DFT results

| compound | space group | system | functional | result |
|---|---|---|---|---|
| PO2Cl3 | P21 | - | r2SCAN+D4 | net magnetization 0.00 μ_B/atom |
| AlOF | Pmn21 | - | PBE | mass per unit volume 3.11 g/cm3; E_compound − E_competing phases 75 meV/atom; cohesion energy 5.72 eV atom⁻¹ |
| RbMnBe3As3 | P4mm | - | r2SCAN+rVV10 | cell volume per atom 18.8 Å³/atom |
| Na6Fe4O9 | C2 | - | r2SCAN | net magnetization 0.00 μ_B/atom |
| NaBiTi2O6 | Amm2 | - | r2SCAN+rVV10 | net magnetization 0.00 μ_B/atom |
| MgNiO2(OH)2 | Pm | non-spin-polarized | r2SCAN | mass per unit volume 4.11 g/cm3; cohesion energy 4.25 eV atom⁻¹ |
| Y4Co5 | Amm2 | - | PBE | calculated electronic band gap 0.00 eV |
| CsLuCd3Te5 | P3m1 | - | HSE06 | calculated Eg (direct) 1.89 eV |